DFT results

[r2SCAN meta-GGA] InGaZnO4 in the R3m structure with 25% W occupancy of the Ga positions (dopant density 3.1×10²¹ cm⁻³), Ga and Zn on separate crystal planes, periodically arranged neutral dopants, cell fixed to the undoped r2SCAN one, site point group m, spin-orbit interaction omitted (remark: not checked against measurements; another form is close in energy, and other methods may prefer it; its carriers are neither clearly free nor bound): mean energy of the minority-spin W d level in the conduction band (above the valence band edge) = 4.82 eV, bottom of the minority-spin W d level in the conduction band (above the valence band edge) = 4.01 eV, top of the minority-spin W d level in the conduction band (above the valence band edge) = 5.33 eV, degree of filling of the minority-spin tungsten d impurity level lying in the conduction band = 0.0 %, share on W of the minority-spin W d level in the conduction band = 62 %
[CCSD(T)//ωB97X-D3(BJ)] electron-impact ion-pair formation of B⁺ and H⁻ from gas-phase BH (remark: not checked against measurements): thermodynamic threshold energy at 0 K = 11.01 eV
[DFT-LDA] TiO2:Al,Li (rutile, 1 Al_Ti + 1 Li_i in 16 f.u.), stress-free monoclinic cell (Cm), most stable ordering examined, axes of the rutile prototype with a ≤ b, constant-strain values for one domain at 0 K (remark: the same calculation in r2SCAN+rVV10 missed its lab check; the rutile cell can't hold a distortion that may lower it; undoped rutile TiO2 comes out much too soft): Tr(ε_static)/3 = 99.5, static relative permittivity along the a axis = 77.5, static κ along the b axis = 84.0, static dielectric constant along c = 137
[BEEF-vdW on rescaled rev-vdW-DF2 geometries] Al-terminated RuAl(100) surface with one Al atom at 5.8 Å depth replaced by Pt (remark: the same calculation in rev-vdW-DF2 missed its lab check on pure metals): substitution energy of Pt for Al relative to bulk Pt and bulk Al = 1.93 eV
[r2SCAN meta-GGA] wurtzite ZnO (P63mc), Zr on Zn's site, in its lowest form at each charge (remark: not checked against measurements): lowest principal value of the force dipole tensor at defect charge q = +2, Fermi level at the top of the valence band (positive when it dilates the crystal) = 9.0 eV, second-largest principal value of the elastic dipole tensor Pij at q = +2 with the Fermi level at the valence band edge (positive sign for expansion) = 14.2 eV, most positive principal value of the elastic dipole tensor for charge state +2, Fermi level pinned at the VBM (positive for an expansive defect) = 14.2 eV
[optB86b-vdW on r2SCAN geometries] Nb2N (P-31m, no. 162), Si impurity, chemical-potential range limited by precipitation of the pure elements or by vacancies forming spontaneously, without other compounds as competing phases (remark: the same calculation in r2SCAN missed its lab check): equilibrium Ea for Nb-vacancy-assisted diffusion from the ground-state site, Nb-rich = 6.36 eV, equilibrium activation energy for diffusion by the Nb vacancy mechanism, relative to its most stable site (N-rich limit) = 3.78 eV
[r2SCAN meta-GGA] amorphous In-Ga oxide (In:Ga = 1:1), Ga atom (bonded to 5 O; 3.83 Å from the defect) at an O vacancy (charge +2; the missing O was bonded to 3 In and 1 Ga; nearest metals In at 2.2 Å, Ga at 2.3 Å, In at 2.5 Å, In at 2.6 Å and Ga at 3.8 Å) (remark: such values missed their lab check; a learned potential made the glass): ⁷¹Ga quadrupolar coupling constant C_Q = 19.5 MHz, EFG asymmetry parameter η = 0.72
[PBE0-D3(BJ)/SMD//B3LYP-D4] etch reaction of Si(SiH3)F2-SiH3 with HF + HCl (silicon cluster model, Si-Si bond breaking, aqueous), microsolvated by 3 additional H2O, c(preassociated etchant) = 1 mol/L, associative path (remark: this method missed its lab check): Gibbs energy of activation at 25 °C taken as the largest increase from the reactants or any preceding minimum = 111.5 kJ mol⁻¹, base-10 logarithm of the per-bond Eyring rate in s⁻¹ at 25 °C and a pre-associated etchant concentration of 1 mol L⁻¹ = -6.7
[B2GP-PLYP-D3(BJ)//ωB97X-D3(BJ)] the gas-phase dissociative ionization e⁻ + CuCl(OH2) → CuCl⁺ + H2O + 2 e⁻ (remark: not checked against measurements): thermodynamic threshold energy at 0 K = 11.35 eV
[scalar-relativistic r2SCAN] pair of neutral Ne and Re atoms in vacuum, lowest state found, V(r)/(Z_1Z_2e²/4πε_0r) (remark: not checked against measurements): screening function φ(0.25 Å) = 0.166, screening function φ(0.3 Å) = 0.128, screening function φ(0.35 Å) = 0.0990, screening function φ(0.4 Å) = 0.0783, screening function φ(0.45 Å) = 0.0629, screening function φ(0.5 Å) = 0.0508
[r2SCAN+rVV10] amorphous HfO2 surface bearing 6.7 OH groups per nm², reaction Hf(NEtMe)4 → HfC12H32N4(H)* (in which the surface's O-H bond parts, with what it took from the surface in brackets; Hf(NEtMe)4 = tetrakis(ethylmethylamido)hafnium) at a full inhibitor layer of bis(dimethylamino)dimethylsilane (bound by SiMe2(NMe2)2 + H* → SiC4H12N* + C2H7N; 1.7 per nm²), 1.19 nm² supercell (remark: one patch of a glass that a learned potential made): Bader partial charge on the reacting O atom in the transition-state structure = -1.33 e, Bader partial charge on the reacting H atom in the transition-state structure = 0.56 e, Bader partial charge on the reacting Hf atom in the transition-state structure = 2.41 e, Bader partial charge on the reacting N atom in the transition-state structure = -1.22 e
[PBEsol + Boltzmann transport with a constant mean free path] A15 Mo3Ga (Pm-3n, no. 223), r²SCAN geometry (remark: the same calculation in r2SCAN missed its lab check): ordinary RH (295 K, B → 0) = -2.12 ×10⁻¹⁰ m³/C